Calculated properties

1. PtGa5 [No. 140]: DFT (r2SCAN) unscreened intraband plasma energy 4.57 eV, lowest unscreened intraband plasma energy over electric-field directions 2.90 eV, energy of the lowest-lying plasmon 15.16 eV, fraction of incident sunlight absorbed by an opaque specimen 35 %, VLT (10 nm film) 10 %, spectral width of the hyperbolic regime 0.03 eV
2. La4Pt2Au3 [No. 164]: DFT (r2SCAN) unscreened intraband plasma energy 3.56 eV, lowest unscreened intraband plasma energy over electric-field directions 2.72 eV, energy of the lowest-lying plasmon 11.44 eV, quasi-static Q_LSPR (−ε_1/ε_2) at 633 nm 0.45, fraction of incident sunlight absorbed by an opaque specimen 40 %, VLT (10 nm film) 37 %
3. SrFeSn3 [I4mm]: DFT (r2SCAN) unscreened intraband plasma energy 3.83 eV, lowest unscreened intraband plasma energy over electric-field directions 3.31 eV, energy of the lowest-lying plasmon 12.88 eV, fraction of incident sunlight absorbed by an opaque specimen 41 %, VLT (10 nm film) 20 %, spectral width of the hyperbolic regime 0.00 eV
4. Hf2Co2Al [No. 71]: DFT (r2SCAN) unscreened intraband plasma energy 3.67 eV, lowest unscreened intraband plasma energy over electric-field directions 2.56 eV, energy of the lowest-lying plasmon 17.58 eV, quasi-static Q_LSPR (−ε_1/ε_2) at 633 nm 0.01, fraction of incident sunlight absorbed by an opaque specimen 42 %, VLT (10 nm film) 22 %
5. Sr3Si5 [No. 63]: DFT (r2SCAN) unscreened intraband plasma energy 2.43 eV, lowest unscreened intraband plasma energy over electric-field directions 2.26 eV, energy of the lowest-lying plasmon 13.08 eV, fraction of incident sunlight absorbed by an opaque specimen 57 %, VLT (10 nm film) 35 %, spectral width of the hyperbolic regime 0.00 eV
6. Y3Pt2 [No. 148]: DFT (r2SCAN) unscreened intraband plasma energy 1.84 eV, lowest unscreened intraband plasma energy over electric-field directions 1.75 eV, energy of the lowest-lying plasmon 12.09 eV, quasi-static Q_LSPR (−ε_1/ε_2) at 633 nm 0.25, fraction of incident sunlight absorbed by an opaque specimen 42 %, VLT (10 nm film) 32 %
7. SrMg3Ag9 [No. 12]: DFT (r2SCAN) unscreened intraband plasma energy 5.70 eV, lowest unscreened intraband plasma energy over electric-field directions 5.47 eV, energy of the lowest-lying plasmon 7.74 eV, quasi-static Q_LSPR (−ε_1/ε_2) at 633 nm 2.6, fraction of incident sunlight absorbed by an opaque specimen 16 %, VLT (10 nm film) 38 %
8. TaMoPt2 [I4/mmm]: DFT (r2SCAN) unscreened intraband plasma energy 5.22 eV, energy of the lowest-lying plasmon 13.93 eV, fraction of incident sunlight absorbed by an opaque specimen 37 %, VLT (10 nm film) 13 %, spectral width of the hyperbolic regime 0.00 eV, mean interband ε″ (800–2500 nm) 40
9. Nb4Ni2N [No. 227]: DFT (r2SCAN) unscreened intraband plasma energy 2.03 eV, energy of the lowest-lying plasmon 19.52 eV, fraction of incident sunlight absorbed by an opaque specimen 41 %, VLT (10 nm film) 18 %, mean interband ε″ (800–2500 nm) 48
10. YPd4Ga8 [No. 139]: DFT (r2SCAN) unscreened intraband plasma energy 4.69 eV, lowest unscreened intraband plasma energy over electric-field directions 4.16 eV, energy of the lowest-lying plasmon 14.73 eV, quasi-static Q_LSPR (−ε_1/ε_2) at 633 nm 0.18, fraction of incident sunlight absorbed by an opaque specimen 37 %, VLT (10 nm film) 19 %
11. Ba2Au3ZnGa4 [P-4m2]: DFT (r2SCAN) unscreened intraband plasma energy 4.56 eV, lowest unscreened intraband plasma energy over electric-field directions 3.63 eV, energy of the lowest-lying plasmon 11.07 eV, quasi-static Q_LSPR (−ε_1/ε_2) at 633 nm 0.46, fraction of incident sunlight absorbed by an opaque specimen 36 %, VLT (10 nm film) 25 %
12. BiIn4SnSe8 [R3m]: r²SCAN+rVV10 unscreened intraband plasma energy 2.41 eV, lowest unscreened intraband plasma energy over electric-field directions 2.18 eV, energy of the lowest-lying plasmon 14.78 eV, fraction of incident sunlight absorbed by an opaque specimen 70 %, VLT (10 nm film) 59 %, spectral width of the hyperbolic regime 0.00 eV
13. RuRhPt [No. 44]: DFT (r2SCAN) unscreened intraband plasma energy 6.89 eV, lowest unscreened intraband plasma energy over electric-field directions 6.48 eV, quasi-static Q_LSPR (−ε_1/ε_2) at 633 nm 0.84, fraction of incident sunlight absorbed by an opaque specimen 19 %, VLT (10 nm film) 9 %, spectral width of the hyperbolic regime 0.00 eV
14. MgAg3Zn2 [No. 123]: DFT (r2SCAN) unscreened intraband plasma energy 8.50 eV, lowest unscreened intraband plasma energy over electric-field directions 7.50 eV, energy of the lowest-lying plasmon 7.52 eV, quasi-static Q_LSPR (−ε_1/ε_2) at 633 nm 2.0, fraction of incident sunlight absorbed by an opaque specimen 19 %, VLT (10 nm film) 39 %
15. MgTiCu2 [No. 225]: DFT (r2SCAN) unscreened intraband plasma energy 4.28 eV, energy of the lowest-lying plasmon 14.12 eV, quasi-static Q_LSPR (−ε_1/ε_2) at 633 nm 0.22, fraction of incident sunlight absorbed by an opaque specimen 44 %, VLT (10 nm film) 36 %, mean interband ε″ (800–2500 nm) 34
16. Y4MgGa3 [P4/mmm]: DFT (r2SCAN) unscreened intraband plasma energy 3.44 eV, energy of the lowest-lying plasmon 13.26 eV, quasi-static Q_LSPR (−ε_1/ε_2) at 633 nm 0.01, fraction of incident sunlight absorbed by an opaque specimen 43 %, VLT (10 nm film) 18 %, spectral width of the hyperbolic regime 0.00 eV
17. CaCuGa [No. 62]: DFT (r2SCAN) unscreened intraband plasma energy 4.15 eV, lowest unscreened intraband plasma energy over electric-field directions 3.50 eV, energy of the lowest-lying plasmon 12.57 eV, quasi-static Q_LSPR (−ε_1/ε_2) at 633 nm 0.24, fraction of incident sunlight absorbed by an opaque specimen 36 %, VLT (10 nm film) 26 %
18. AuBi2 [No. 205]: r²SCAN+rVV10 unscreened intraband plasma energy 4.93 eV, energy of the lowest-lying plasmon 10.43 eV, quasi-static Q_LSPR (−ε_1/ε_2) at 633 nm 0.55, fraction of incident sunlight absorbed by an opaque specimen 31 %, VLT (10 nm film) 17 %, mean interband ε″ (800–2500 nm) 53
19. CaPdAs [P-6m2]: DFT (r2SCAN) unscreened intraband plasma energy 5.18 eV, lowest unscreened intraband plasma energy over electric-field directions 3.47 eV, energy of the lowest-lying plasmon 1.73 eV, interband transition threshold 0.59 eV, width Δ(ħω) of the transparency band above the plasmon 0.00 eV, fraction of incident sunlight absorbed by an opaque specimen 48 %
20. Mg8PdSi2 [C2/m]: DFT (r2SCAN) unscreened intraband plasma energy 3.66 eV, lowest unscreened intraband plasma energy over electric-field directions 3.14 eV, energy of the lowest-lying plasmon 12.85 eV, quasi-static Q_LSPR (−ε_1/ε_2) at 633 nm 0.02, fraction of incident sunlight absorbed by an opaque specimen 37 %, VLT (10 nm film) 15 %
21. TaNb14Ga [No. 123]: DFT (r2SCAN) unscreened intraband plasma energy 5.57 eV, energy of the lowest-lying plasmon 11.69 eV, quasi-static Q_LSPR (−ε_1/ε_2) at 633 nm 0.53, fraction of incident sunlight absorbed by an opaque specimen 31 %, VLT (10 nm film) 23 %, spectral width of the hyperbolic regime 0.00 eV
22. BaNiCuGe2 [I-4m2]: DFT (r2SCAN) unscreened intraband plasma energy 4.63 eV, lowest unscreened intraband plasma energy over electric-field directions 3.28 eV, energy of the lowest-lying plasmon 12.19 eV, quasi-static Q_LSPR (−ε_1/ε_2) at 633 nm 0.34, fraction of incident sunlight absorbed by an opaque specimen 44 %, VLT (10 nm film) 43 %
23. Sc6Cu5Zn [No. 65]: DFT (r2SCAN) unscreened intraband plasma energy 4.64 eV, lowest unscreened intraband plasma energy over electric-field directions 4.56 eV, energy of the lowest-lying plasmon 13.06 eV, quasi-static Q_LSPR (−ε_1/ε_2) at 633 nm 0.24, fraction of incident sunlight absorbed by an opaque specimen 42 %, VLT (10 nm film) 50 %
24. VRh2Zn [No. 225]: DFT (r2SCAN) unscreened intraband plasma energy 2.62 eV, energy of the lowest-lying plasmon 12.85 eV, fraction of incident sunlight absorbed by an opaque specimen 42 %, VLT (10 nm film) 15 %, mean interband ε″ (800–2500 nm) 38